First-principles data

Heusler TiCo2Al, strontium replacing titanium, 1 out of 8 / r²SCAN / density of states within about 0.4 eV of the Fermi level 0.409 states/eV per atom / spin polarisation near the Fermi level 65.42 % / net spin moment of the cell 6.004 μB / largest spin moment on one atom 0.734 μB
Hf4NbC5 in R-3m, phosphorus replacing carbon (site 3 of 3), 1 out of 20 / r²SCAN+D3(BJ) / density of states within about 0.4 eV of the Fermi level 0.203 states/eV per atom
CaTiIr2Ge in I-4m2, neutral titanium monovacancy, 25-atom simulation cell / HSE06 / density of states within about 0.4 eV of the Fermi level 0.445 states/eV per atom
Mg6CoSn2 in P-62m / HSE06 / density of states within about 0.4 eV of the Fermi level 0.289 states/eV per atom
K3Ag2F7 in Ccce, gold replacing silver, 1 out of 4 / HSE06 (remark: doubtful: the average over energy may be far from the value at the Fermi level itself, and can even change the other way) / density of states within about 0.4 eV of the Fermi level 0.161 states/eV per atom
AgCuZnGeTe4 in I-4, lead replacing silver, 1 out of 4 / r²SCAN / density of states within about 0.4 eV of the Fermi level 0.246 states/eV per atom
LaMnFeSi2 in I-4m2, neutral antisite iron on the silicon sublattice, 25-atom simulation cell / HSE06 / density of states within about 0.4 eV of the Fermi level 0.357 states/eV per atom / spin polarisation near the Fermi level -18.60 % / net spin moment of the cell 36.06 μB / largest spin moment on one atom 3.967 μB
In3Te4 in R-3m / r²SCAN+D3(BJ) / density of states within about 0.4 eV of the Fermi level 0.221 states/eV per atom
La9In3N2 in P-3m1, C substituting for N, 1 in 4 / LDA / density of states within about 0.4 eV of the Fermi level 0.831 states/eV per atom
Mg2Ga in P-62c, tin replacing magnesium (13-fold site), x_Sn = 4.17% / GGA-PBEsol / density of states within about 0.4 eV of the Fermi level 0.352 states/eV per atom
Hf4N3 in R3m / optB88-vdW / density of states within about 0.4 eV of the Fermi level 0.428 states/eV per atom
PdCu4In in F-43m, gallium replacing indium, 1 out of 4 / HSE06 / density of states within about 0.4 eV of the Fermi level 0.262 states/eV per atom
Ag15HgAl8 in C2/m / r²SCAN / density of states within about 0.4 eV of the Fermi level 0.242 states/eV per atom
Ta4AlC3 MAX phase, sodium replacing tantalum (3-fold site), x_Na = 3.12% / HSE06 / density of states within about 0.4 eV of the Fermi level 0.217 states/eV per atom
EuPt4In in F-43m, yttrium replacing europium, 1 out of 4 / r²SCAN / density of states within about 0.4 eV of the Fermi level 1.149 states/eV per atom / spin polarisation near the Fermi level 67.05 % / net spin moment of the cell 19.93 μB / largest spin moment on one atom 6.378 μB
MnHgTe2 in R-3m, aluminum replacing mercury, 1 out of 7 / SOGGA / density of states within about 0.4 eV of the Fermi level 0.580 states/eV per atom / spin polarisation near the Fermi level -4.20 % / net spin moment of the cell 22.41 μB / largest spin moment on one atom 3.256 μB
RuCu4Al10 in I4/mmm / r²SCAN+SOC / density of states within about 0.4 eV of the Fermi level 0.353 states/eV per atom
Ti3Ir2NiAl3 in P-62m, Sn substituting for Al, 1 in 9 / HSE12s / density of states within about 0.4 eV of the Fermi level 0.190 states/eV per atom
La2PtCuGe4 in C2 / AM05 / density of states within about 0.4 eV of the Fermi level 0.357 states/eV per atom
HfTi2VN4 in P4mm, tin replacing titanium (site 1 of 2), 1 out of 8 / HSE06 (remark: doubtful: the cells may be in different spin or electronic states, so their differences needn't come from the stated change) / density of states within about 0.4 eV of the Fermi level 0.254 states/eV per atom
HfTiCu2Ge4 in P4mm, neutral hafnium monovacancy, 32-atom simulation cell / r²SCAN / density of states within about 0.4 eV of the Fermi level 0.402 states/eV per atom
TaNb4Se2S2 in C2/m / WC / density of states within about 0.4 eV of the Fermi level 0.527 states/eV per atom
Pt2Al3 in P-3m1, neutral antisite platinum on the aluminum sublattice (11-fold site), 45-atom simulation cell / SCAN / density of states within about 0.4 eV of the Fermi level 0.235 states/eV per atom
Ca2Zn6Si3 in P31m, neutral Ca-on-Zn antisite (7-fold site), 33-atom cell / r²SCAN / density of states within about 0.4 eV of the Fermi level 0.221 states/eV per atom